According to MS1, SnAgAu4 [C2/m] has a density of states within about 0.2 eV of the Fermi energy of 0.245 states/eV per atom.

According to PBEsol, PtMoTi2 [P4/mmm] has a density of states within about 0.2 eV of the Fermi energy of 0.694 states/eV per atom and an average electron speed at the Fermi level of 3.323 10⁵ m/s.